Cs2 O3 Rb1 Sb1 (P2₁) | r2SCAN | net moment: 0.00 μB/atom
B3 Ca4 Na1 O9 (C2) | r2SCAN | net moment: 0.00 μB/atom